Computed values

Formula  System  Functional  Remark  Initial-state O 1s core-level shift (CLS) from the mean O binding energy in the defect-free film [eV]  O 1s BE shift (initial state only, same atom, defective minus pristine) [eV]
amorphous In-Ga-Zn oxide (In:Ga:Zn = 10:1:1)  O atom (bonded to 4 In; to 3 In without the defect; 3.56 Å from the defect) at an O vacancy (charge 0; the missing O was bonded to 2 In and 1 Zn; nearest metals In at 1.7 Å, In at 1.9 Å, Zn at 2.1 Å, In at 3.4 Å and In at 3.5 Å)  r2SCAN meta-GGA  not checked against measurements; a learned potential made the glass; it may ionize in a larger cell; with the core hole its sign may differ  -0.33  -0.06
amorphous Ga-Zn-O with Ga:Zn = 2:1  O atom (bonded to 2 Ga and 1 Zn; 3.89 Å from the defect) at interstitial H (charge +1; as a hydroxyl; nearest metals Ga at 2.2 Å, Ga at 2.3 Å, Ga at 2.6 Å, Ga at 2.8 Å and Ga at 3.4 Å)  r2SCAN meta-GGA  not checked against measurements; a learned potential made the glass; without the cell's charged background, about 0.2 eV higher per unit of positive charge; with the core hole its sign may differ  -0.06  -0.01
amorphous InGaZnO4 with a low mass density of 4.75 g cm⁻³  O atom (bonded to 1 In and 2 Zn; 3.04 Å from the defect) at interstitial H (charge -1; as a hydroxyl; nearest metals Zn at 2.4 Å, In at 2.6 Å, In at 2.6 Å, In at 2.9 Å and Zn at 3.2 Å)  r2SCAN meta-GGA  not checked against measurements; a learned potential made the glass; it may ionize in a larger cell; metals trap two of the electrons, and in HSE06 such forms are almost never as stable as charge +1; without the cell's charged background, about 0.2 eV higher per unit of positive charge; with the core hole its sign may differ  -0.98  -0.39
a-In–Ga–Zn–O with cation ratio In:Ga:Zn = 3:1:2  O atom (bonded to 3 In and 1 Zn; 3.40 Å from the defect) at an O vacancy holding one H (charge +1; as H on metal; the missing O was bonded to 3 In; nearest metals In at 2.0 Å, In at 2.0 Å, In at 2.2 Å, Ga at 3.5 Å and Zn at 3.7 Å)  r2SCAN meta-GGA  not checked against measurements; a learned potential made the glass; without the cell's charged background, about 0.2 eV higher per unit of positive charge; with the core hole its sign may differ  0.01  0.09
amorphous In-Ga-Zn oxide (In:Ga:Zn = 2:1:1)  O atom (of a hydroxyl; neighbours Ga at 1.89 Å (which has 4 O), Zn at 2.17 Å (5 O), In at 2.19 Å (5 O); H at 1.012 Å; 1.01 Å from the defect) at interstitial H (charge +1; as a hydroxyl; nearest metals Ga at 2.5 Å, In at 2.6 Å, In at 2.6 Å, Zn at 2.8 Å and In at 2.9 Å)  r2SCAN meta-GGA  not checked against measurements; a learned potential made the glass; without the cell's charged background, about 0.2 eV higher per unit of positive charge; with the core hole its sign may differ  0.95  1.12
amorphous In-Zn-O with In:Zn = 5:1  O atom (bonded to 4 In; 2.73 Å from the defect) at interstitial H (charge -1; as a hydroxyl; nearest metals In at 2.4 Å, In at 2.6 Å, In at 2.6 Å, In at 2.9 Å and In at 3.0 Å)  r2SCAN meta-GGA  not checked against measurements; a learned potential made the glass; it may ionize in a larger cell; metals trap two of the electrons, and in HSE06 such forms are almost never as stable as charge +1; includes a lasting rearrangement of the glass; without the cell's charged background, about 0.2 eV higher per unit of positive charge; with the core hole its sign may differ  -0.16  -0.21
a-In–Ga–Zn–O with cation ratio In:Ga:Zn = 2:1:3  O atom (bonded to 2 In, 1 Ga and 1 Zn; 3.40 Å from the defect) at an O vacancy holding one H (charge -1; as H on metal; the missing O was bonded to 2 In and 1 Zn; nearest metals Zn at 1.8 Å, In at 2.1 Å, In at 2.3 Å, In at 3.3 Å and In at 3.4 Å)  r2SCAN meta-GGA  not checked against measurements; a learned potential made the glass; metals trap two of the electrons, and in HSE06 such forms are almost never as stable as charge +1; includes a lasting rearrangement of the glass; without the cell's charged background, about 0.2 eV higher per unit of positive charge; with the core hole its sign may differ  0.17  -0.13
a-In–Ga–Zn–O with cation ratio In:Ga:Zn = 1:3:2  O atom (bonded to 2 Ga and 1 Zn; 3.45 Å from the defect) at an O vacancy (charge +2; the missing O was bonded to 1 Ga and 2 Zn; nearest metals Zn at 2.4 Å, Zn at 2.6 Å, Ga at 2.8 Å, Ga at 3.4 Å and Ga at 3.4 Å)  r2SCAN meta-GGA  not checked against measurements; a learned potential made the glass; without the cell's charged background, about 0.2 eV higher per unit of positive charge; with the core hole its sign may differ  0.33  0.32